Calculated properties

| Formula | System | Theory | Remark | Result |
|---|---|---|---|---|
| β-Si₃N₄(0001) with an OH coverage of 6.0 nm⁻² and a NH coverage of 6.0 nm⁻² | etch step (*N)2(*NH)SiF + HF(g) + NH3(g) → (*N)2SiF2···*NH2 + NH3(g) (HF adding across the Si-N back bond (to *NH), with NH3 as the proton's relay), in-plane supercell area: 1.50 nm2 | transition-state theory on RPBE//r²SCAN+rVV10 | r2SCAN+rVV10 missed its lab check on barriers; a lower path may exist; the surface is metastable, as it has a lower form | log10 of the rate constant of crossing the barrier in s⁻¹ (from the adsorbed state, 25 °C) -19.7; log10 of the rate constant of crossing the barrier in s⁻¹ (from the adsorbed state, 250 °C) -5.9; log10 of the rate constant of crossing the barrier in s⁻¹ (from the adsorbed state, 600 °C) 1.5 |
| α-cristobalite SiO₂(101) at a hydroxyl coverage of 4.9 nm⁻² (one OH per silanol Si) | reaction O-Ge(OMe)3* + H2O → O-Ge(OH)(OMe)2* + MeOH (co-reactant's ligand exchange; following O-H* + Ge(OMe)4 → O-Ge(OMe)3* + MeOH; the grafted Ge is bonded to one O of the surface), computational cell spanning 1.63 nm^2 | transition-state theory on RPBE//r²SCAN+rVV10 | r2SCAN+rVV10 missed its lab check on barriers; a higher saddle may lie on the way; this method's largest rise lies between other states | log10 of the rate constant of crossing the barrier in s⁻¹ (from the adsorbed state, 300 °C) 5.6; log10 of the rate constant of crossing the barrier in s⁻¹ (from the adsorbed state, 400 °C) 6.7 |